Simulation summary

With r²SCAN-D4//ωB97X-D3(BJ), we obtain for the reactant complex of the gas-phase ligand exchange RhCl3 + Al(N(CH3)2)3 → Rh(N(CH3)2)Cl2 + Al(N(CH3)2)2Cl (singlet) (remark: not checked against measurements; a ground state's spin is unsure) an enthalpy relative to the separated reactants at 298 K of -150.7 kJ mol⁻¹.

Calculations on the post-reactive complex for RuOF4 + Zn(C2H5)2 → RuO(C2H5)F3 + Zn(C2H5)F (ligand exchange, gas phase) (singlet spin state) with PW6B95-D3(BJ)//ωB97X-D3(BJ) (remark: not checked against measurements) yield an enthalpy relative to the separated reactants at 298 K of -278.3 kJ mol⁻¹.